clean TiN(100), C atom (bonded to 2 H and 2 C; 3.2 Å above the adsorbate-free surface's top heavy atom) of intact adsorbed butanal, surface concentration Γ = 0.86 nm⁻² by r²SCAN ΔSCF on r²SCAN+rVV10 geometries (remark: not checked against measurements) -> initial-state part of the C 1s shift (relative to C bonded to 2 H and 2 C in gaseous butanal, 1.50 and 1.52 Å from its heavy neighbours, after adding the adsorbate-free surface's work function) -1.23 eV
bare Cu(111), C atom (in C3H9GeO3; bonded to 3 H and O; one of 3 alike) of reacted Ge(OMe)4 (split into C3H9GeO3 (on Cu) and CH3O (on Cu)), coverage 1.14 per nm² by r²SCAN ΔSCF on r²SCAN+rVV10 geometries (remark: not checked against measurements; other products may be lower) -> initial-state part of the C 1s shift (relative to C bonded to 3 H and O in gaseous Ge(OMe)4, after adding the adsorbate-free surface's work function) 0.83 eV
bare monoclinic ZrO2(-111), C atom (in C5HF6O2; bonded to O and 2 C; one of 2 alike) of reacted hexafluoroacetylacetone (enol) (split into C5HF6O2 (on Zr) and H (on O)), coverage 0.75 per nm² by r²SCAN ΔSCF on r²SCAN+rVV10 geometries (remark: not checked against measurements; other products may be lower) -> initial-state part of the C 1s shift (relative to C bonded to O and 2 C in gaseous Hhfac, 1.31, 1.36 and 1.52 Å from its heavy neighbours) 0.08 eV
clean (0001) surface of ruthenium, C atom (bonded to 3 H and C; C-C 1.51 Å) of intact adsorbed Si(OEt)4, surface concentration Γ = 0.99 nm⁻² by r²SCAN ΔSCF on r²SCAN+rVV10 geometries (remark: not checked against measurements) -> initial-state part of the C 1s shift (relative to C bonded to 3 H and C in gaseous Si(OEt)4, after adding the adsorbate-free surface's work function) 2.51 eV
clean Si(100)-p(2×2) surface with asymmetric dimers, C atom (bonded to O and Cr; one of 5 alike) of intact adsorbed Cr(CO)6, surface concentration Γ = 0.85 nm⁻² by r²SCAN ΔSCF on r²SCAN+rVV10 geometries (remark: not checked against measurements) -> initial-state part of the C 1s shift (relative to C bonded to O and Cr in gaseous Cr(CO)6) 0.08 eV
bare Mo(110), C atom (in C8H10O2Ru; bonded to 3 H and C; one of 2 alike) of the adsorbed product of the step Ru(dmbd)(CO)3 → Ru(dmbd)(CO)2* + CO* (dmbd = 2,3-dimethylbutadiene), coverage 0.89 per nm² by r²SCAN ΔSCF on r²SCAN+rVV10 geometries (remark: not checked against measurements; the product may have lower forms) -> initial-state part of the C 1s shift (relative to C bonded to 3 H and C in gaseous Ru(dmbd)(CO)3, after adding the adsorbate-free surface's work function) 0.15 eV
alpha-Al2O3 [R-3c], H_i–C_O, charge +1, atom: C with 1 H at 1.08 Å, 1 O at 1.71 Å and 4 Al at 1.99 to 2.22 Å, part of the defect by r²SCAN ΔSCF (remark: such values missed their lab check) -> initial-state term of ΔEB(C 1s) (reference: C on the Al site, defect charge +1) -6.79 eV
bare β-Ga2O3(010), C atom (in C2H3O2; bonded to 2 O and C) of reacted acetic acid (split into C2H3O2 (on Ga) and H (on O)), coverage 0.73 per nm² by r²SCAN ΔSCF on r²SCAN+rVV10 geometries (remark: not checked against measurements; the surface is metastable, as it has a lower form; other products may be lower) -> C 1s chemical shift in the initial-state approximation, referenced to carbon bonded to 2 O and one C in the free AcOH molecule 1.81 eV